Simulation summary

Task: estimate the LC-ωPBE-D3(BJ)/SMD//B3LYP-D4 result for the aqueous-phase reaction of F⁻ with the hafnium silicate model cluster SiF3–OHf(OH)3 that breaks the Si–O bond (plus 3 explicit H2O, etchant conc. 1 M, proceeding associatively on a path other than the lowest found) (remark: this method missed its lab check; the metal has fewer neighbors than in many solids, so may react far more easily than its film; the metal may hold too few waters; forms with a further bridge, which can be much lower, were left out).
Answer: overall free-energy barrier ΔG‡ (25 °C, largest climb from the reactants or any earlier minimum) 41.6 kJ mol⁻¹

Q: What does r²SCAN molecular dynamics give for the recoil ejection of WO from the surface of clean W(110) surface after addition of 4.7 O/nm² (single trajectory, E_recoil = 16.07 eV, whole-group kick of WO (shared ligands counted) outward along the normal, 10 W-W + 1 W-O + 2 O-W anchoring bonds, W depth 1.15 Å below the highest atom, 0.85 nm² cell at 0 K, departing fragment = kicked atoms + attached ligands − anything broken off)?
A: The total on-site magnetic moment of the departing fragment's atoms at 133.54 fs is 4.17 Bohr magnetons, the total on-site magnetic moment of the departing fragment's atoms at 166.64 fs is 4.34 Bohr magnetons and the total on-site magnetic moment of the departing fragment's atoms at 207.06 fs is 4.51 Bohr magnetons.

Task: estimate the PBEsol on rescaled r²SCAN geometries result for a suspended (110)-oriented film, 0.62 nm in thickness, of OsSi (space group Pm-3m) (3 atomic layers thick, [1-10] transport direction, T = 300 K) (remark: not checked against measurements).
Answer: ballistic-limit G/W (chemical potential shift Δμ = -0.2 eV) 6.83 G₀/nm, ballistic-limit G/W (chemical potential shift Δμ = -0.1 eV) 6.81 G₀/nm, ballistic-limit G/W (chemical potential shift Δμ = +0.1 eV) 6.35 G₀/nm and ballistic-limit G/W (chemical potential shift Δμ = +0.2 eV) 6.28 G₀/nm

Q: What does r²SCAN on r²SCAN+rVV10 geometries give for 2H-MoSe2 (P63/mmc) with V on 4.17% of the Mo sites (6.7×10²⁰ cm⁻³) (bulk layered crystal, periodic array of neutral dopants, at the undoped r2SCAN+rVV10 lattice, no spin-orbit coupling) (remark: the same calculation in HSE06 missed its lab check)?
A: The calculated host band gap change from the same number of free holes alone (jellium countercharge, no dopant atoms) is 0.009 eV.

Q: What does LAK on r²SCAN geometries give for a Ga atom (bonded to 4 O; 3.24 Å from the defect) at an O vacancy (charge +2; the missing O was bonded to 2 Ga and 1 Zn; nearest metals Ga at 2.0 Å, Zn at 2.5 Å, Zn at 3.1 Å, Ga at 3.2 Å and Zn at 3.4 Å) in amorphous multicomponent oxide with In, Ga and Zn cations in a mole ratio of 1:3:6 (remark: such values missed their lab check; a learned potential made the glass; includes a lasting rearrangement of the glass)?
A: The ⁷¹Ga quadrupole coupling constant (C_Q) is 17.6 MHz.

Task: estimate the optB88-vdW//rev-vdW-DF2 result for the surface reaction NH3(ads) → NH2(ads) + H(ads) on Ru(10-15) precovered with 1.8 ethylcyclopentadienyl groups per nm² (lateral cell area: 1.69 nm²) (remark: the same calculation in rev-vdW-DF2 missed its lab check on clean surfaces' barriers; the clean surface's cell may differ in width).
Answer: change in apparent activation energy relative to the clean surface, both measured from the gas phase 0.38 eV

Q: What does r²SCAN with semicore states give for an O atom (bonded to 3 In at 2.03 to 2.09 Å) in In2O3 in the amorphous phase (defect-free quenched configuration #6) (remark: such values missed their lab check; a learned potential made the glass)?
A: The C_Q(¹⁷O) is 5.02 MHz.

Task: estimate the DD-r²SCAN result for Nb on Hf's site next to interstitial H in monoclinic HfO2 (space group P21/c) (net spin 0 μB at charge +2 and 1 μB at charge +1, in a metastable form at charge +1) (remark: the pair isn't bound at some charges; such values missed their lab check).
Answer: vertical emission energy for radiative capture of an electron by the defect in charge state +2 1.68 eV and vertical optical transition energy for electron ionization at q = +1 3.61 eV

Task: estimate the r²SCAN+rVV10//rev-vdW-DF2 result for CH2C(CH)NH2* → CH2C(CH)NH* + H* on Al/Cu-terminated θ-CuAl2(101) (remark: the same calculation in rev-vdW-DF2 missed its lab check; the surface itself rearranges).
Answer: activation energy from the adsorbed reactant 1.23 eV

Q: What does HSE06-D3(BJ) on r²SCAN+rVV10 geometries give for one N atom on free-standing monolayer h-BN with a single B vacancy whose 3 rim atoms are replaced by O (remark: r2SCAN+rVV10 missed the one such barrier measured; a trap on the path costs more to leave; the highest hop lies on one face, not in the crossing; the atom probably desorbs more easily than it passes; the top is a crossing of two spin states, not a saddle; changing places with one of the sheet's atoms may be far easier; partly strain, at r2SCAN+rVV10's lattice constant)?
A: The barrier to cross the sheet from the site where it first adsorbs is 1.08 eV.

Task: estimate the rev-vdW-DF2 result for the band of the Mo-N stretch of N bonded to two C and Mo (3 modes per cell) at the reacting site after the step O-H* + Mo(NMe2)4 → O-Mo(NMe2)3* + HNMe2 on Q³ α-cristobalite SiO2(101) surface (4.9 SiOH nm⁻²) (A_cell = 1.6 nm²) (remark: the product may have lower forms).
Answer: mean internuclear distance r of the bonds taking part in the stretch 1.943 Å

Task: estimate the G₀W₀@r²SCAN + r²SCAN relaxation energies result for substitutional Pt on the Zr site (Pt_Zr) in ordered Hf0.5Zr0.5O2 (space group P-1) (atomically ordered alloy) (remark: spin-orbit coupling matters here, and is left out; less sure for a partly filled d or f shell; a lower state may be missing; the carriers may be the host's own; a charge may not be stable; the host's gap may be too narrow; not converged with the cell's size; not checked against measurements).
Answer: trap level Et − Ev (+2/+1) 0.25 eV

Task: estimate the r²SCAN+rVV10 result for a gain peak (mostly the symmetric N-H stretch of weakly hydrogen-bonded NH2 bonded to Hf and Si) in the infrared difference spectrum (after less before, reacting groups only, field normal to the surface, 20 cm-1 line width) of the step N-HfCl2(NH2)* + NH3 → N-HfCl(NH2)2* + HCl (earlier: HfCl4 binds at N-H and loses Cl as HCl, then NH3 replaces the grafted group's Cl with NH2, releasing HCl) on β-Si3N4(0001) surface terminated with 6.0 NH2 and 6.0 NH per nm² (A_cell = 1.5 nm²) (remark: such values missed their lab check in r2SCAN+rVV10; the product may have lower forms).
Answer: harmonic vibrational frequency 3389 cm-1

Task: estimate the PBEsol ΔSCF on r²SCAN geometries result for a pair made of substitutional Hf on the Ge site and substitutional P on the Ge site (Hf_Ge–P_Ge) in alpha-quartz GeO2 (charge +1, atom: Hf with 4 O at 1.92 to 2.01 Å, part of the defect) (remark: such values missed their lab check, which had only other elements; the frozen core may make Hf's shifts 10 to 20% too large).
Answer: Hf 4f core-level binding energy shift relative to substitutional Hf on the Ge site in charge state 0 0.98 eV

Q: What does collision theory for hard spheres 5 Å across give for the gas-phase protolysis Nb((CH3)3CN)(N(CH3)2)3 + HI → Nb((CH3)3CN)(N(CH3)2)2I + HN(CH3)2 (remark: not checked against measurements; no saddle was found, and the real rate may be far lower)?
A: The log10 k∞ at 100 °C (upper limit, k∞ in cm³ molecule⁻¹ s⁻¹) is -9.6, the log10 k∞ at 200 °C (upper limit, k∞ in cm³ molecule⁻¹ s⁻¹) is -9.6, the log10 k∞ at 300 °C (upper limit, k∞ in cm³ molecule⁻¹ s⁻¹) is -9.5 and the log10 k∞ at 400 °C (upper limit, k∞ in cm³ molecule⁻¹ s⁻¹) is -9.5.

Task: estimate the HSE06 on r²SCAN geometries result for a Ga atom (bonded to 4 O; 2.85 Å from the defect) at interstitial H (charge -1; as H on metal; nearest metals Ga at 1.5 Å, Ga at 2.5 Å, Ga at 2.8 Å, Ga at 3.2 Å and Ga at 3.4 Å) in Ga2O3 in the amorphous phase (remark: such values missed their lab check; a learned potential made the glass; usually not the lowest form at this charge).
Answer: ⁷¹Ga quadrupole coupling constant (C_Q) 33.3 MHz

Q: What does PBEsol on HSE06 geometries give for a pair made of substitutional Al on the Y site and substitutional Si on the Y site (Al_Y–Si_Y) in C-type O3Y2 (charge 0, spin 1/2, on the Y site with 6 O at a mean 2.28 Å and the Y site with 6 O at a mean 2.28 Å, about C1 symmetry, nucleus: Y with 6 O at 2.20 to 2.72 Å, with the most spin) (remark: this charge is never the stable one)?
A: The local spin population from Voronoi analysis is 0.216 electrons.

Task: estimate the r2SCAN result for a suspended (10-10)-oriented film, 1.13 nm in thickness, of Si2V (space group P6222) (atomic layers: 17, termination: Si on both faces, as-cut spacing to next Si layer: 0.64 Å, temperature: 300 K, transport direction: [1-210]) (remark: not checked against measurements; magnetic here, unlike the bulk, perhaps spuriously; functionals differ widely on its moments).
Answer: ballistic conductance divided by width (Gb/W) 3.81 G₀/nm, conductance per unit cross-section in the ballistic limit 0.260 ×10¹⁵ S/m², conductance per unit cross section relative to bulk in the ballistic limit 0.638, fraction of bulk conductivity at the same constant scattering time 0.750 and majority-spin ballistic conductance fraction G_maj/(G_maj + G_min) 59 %

Q: What does rev-vdW-DF2 give for H2O2* → 2 OH* on C6H6-precovered Mo(110) (1.7 C6H6/nm²) (lateral cell area: 1.75 nm²) (remark: this method missed its lab check on clean surfaces' barriers; no saddle, as the path falls straight to the products; a reactant or product has no intact minimum)?
A: The proposed-path E_max relative to infinitely separated product adsorbates is 5.07 eV and the highest energy on the proposed pathway, relative to the vapor-phase reactant is -0.95 eV.

Q: What does r²SCAN+rVV10//rev-vdW-DF2 give for Al(C2H5)3 adsorbed on Al/Ir-terminated IrAl(110) precovered with 15.6 Ir per nm² (1.02 nm² cell) (remark: the same calculation in rev-vdW-DF2 missed its lab check on clean surfaces; a bond is so stretched that an adsorbate may be little more than its pieces; an adsorbed state may be short-lived; it may split as it lands)?
A: The surface binding energy of the adsorbate, Eb (negative if bound) is -3.63 eV.

Q: What does r²SCAN-D4/SMD//B3LYP-D4 give for the aqueous cleavage of the Ge-Ge bond of Ge(OH)2-Ge on an edge of a ten-atom cage cut from germanium and capped with H, as on a (100) face (a cluster model of germanium) by HF2⁻ (microsolvated by 3 extra waters, 1 mol/L etchant, associative route) (remark: this method missed its lab check; the change with temperature is unreliable; ωB97M-V's barriers for Ge and SiGe are far above those from measured etch rates)?
A: The log10 of the reaction rate per bond in 1/s from the Eyring equation at 80 °C with 1 M etchant is -3.2.

Q: What does harmonic transition-state theory on optB88-vdW//rev-vdW-DF2 give for Cl loss from WCl5* to give WCl4* and Cl* on the Si-terminated (112) facet of tetragonal-phase WSi2 already carrying 18.5 W adatoms per nm² (lateral cell area: 1.24 nm²) (remark: the same calculation in rev-vdW-DF2 missed its lab check on clean surfaces' barriers; the layer is metastable; the saddle is mainly another motion than the bond's breaking; may be too fast, as any rise to the separated fragments isn't counted; further bonds break past the saddle)?
A: The log10 of the reaction probability per incident gas molecule at 300 °C is 0.0.

Task: estimate the HSE06 on r²SCAN geometries result for an O atom (bonded to 4 In; 3.38 Å from the defect) at interstitial H (charge +1; as a hydroxyl; nearest metals In at 2.4 Å, In at 2.4 Å, In at 2.8 Å, In at 2.9 Å and In at 2.9 Å) in amorphous In-Ga-O with In:Ga = 3:1 (remark: such values missed their lab check; a learned potential made the glass).
Answer: C_Q(¹⁷O) -1.81 MHz

Task: estimate the r²SCAN with semicore states result for an O atom (bonded to 3 Ga at 1.85 to 1.89 Å) (the higher in coupling of 2 such) in amorphous In-Ga oxide (In:Ga = 1:5) (defect-free, quenched sample 4) (remark: such values missed their lab check; a learned potential made the glass).
Answer: C_Q(¹⁷O) 6.68 MHz